Computed values

r2SCAN with semicore states run on amorphous InGaZnO4 of low density (5.24 g/cm³), O atom (bonded to 2 In, 1 Ga and 1 Zn at 1.93 to 2.39 Å), defect-free, quenched sample 1 (remark: such values missed their lab check; a learned potential made the glass) finished: C_Q (e²qQ/h) of ¹⁷O = 2.63 MHz